Simulation summary

perovskite MgGeO3 (space group Pnma) / rigid-ion Morse (force field) (remark: doubtful: it includes the strain energy of another functional's geometry) / E − E(P4mm) -333.0 meV atom⁻¹
cubic TiSnO₃, Pmmm prior to relaxation / GGA-PBEsol / E − E(P4mm) 75.42 meV atom⁻¹
tausonite (TiSrO₃) / DFT-LDA (remark: doubtful) / E − E(P4mm) -0.02 meV atom⁻¹